The (010) surface of CaCuIn2 in Cmcm, no. 63 (Ca termination above 2 In) was studied in r2SCAN, where its direction-averaged surface stress (tensile positive) equals 0.3 N/m.